fct iron platinum, at 6 GPa
functional: GW (G₀W₀@PBEsol)
density of states N(E) averaged over approximately E_F ± 0.2 eV: 0.676 states/eV per atom
spin polarisation near the Fermi level: -49.59 %